Computed values

O5VW in No. 15
functional: DFT (r2SCAN)
mean distance between the vanadium site and the 5 closest atoms: 2.054 Å